Simulation summary

formula  space group  case  theory  remark  result
LiSbO2  P21/m, no. 11  -  vdW-DF2  -  volume per atom 16.2 A^3/atom
ZnCdLa2As2O2  P-4m2, no. 115  neutral native oxygen interstitial, calculated in a cell of 32 atoms  r2SCANh+SOC  -  computed largest energy gap near the Fermi level 1.913 eV; computed occupied-unoccupied gap 1.913 eV
Zn2In3  P4/mbm  (100) surface, 3.6 Å film  PBEsol  doubtful  density of states N(E) averaged over approximately EF ± 0.2 eV 0.630 states/eV per atom
Ta3Nb2N5  P-6m2  C substituting for N (next to 6 Nb), 20% C  PBEsol  -  density of states N(E) averaged over approximately EF ± 0.4 eV 0.307 states/eV per atom
Hf3Ge2  P4/mbm, no. 127  germanium-site rhodium, on 1 of 12 sublattice sites  HSE06  -  substitutional energy 0.68 eV
GaZnMg4  P4/mmm, no. 123  -  PBEsol  -  density of states N(E) averaged over approximately EF ± 0.2 eV 0.389 states/eV per atom
Y2SnC  R-3m  -  r2SCAN+D3(BJ)  -  volume per atom 22.2 A^3/atom
Al5RhY  P4/mmm, no. 123  neutral vacant aluminum site (12-fold site), 56-site supercell, all Δμ = 0 relative to the elemental phases  r2SCAN  doubtful  E_f 2.19 eV
LaSb  P4/mmm  (110) surface, 14.6 Å film  PBEsol  doubtful  density of states N(E) averaged over approximately EF ± 0.2 eV 0.472 states/eV per atom
Sc4Al3N7  Cm  neutral Al vacancy (site 1 of 3), 42-atom cell, from the pure elements  r2SCAN+D3(BJ)-ATM  -  E_f 8.35 eV
Ta2S3  P6322, no. 182  tantalum-site hafnium (site 1 of 3), on 1 of 24 sublattice sites  r2SCAN  -  substitutional energy -1.18 eV
RhRaF6(11-20) surface  R-3m, no. 166  slab thickness = 11.4 Å  HSE06  -  maximum local spin moment 0.689 μ_B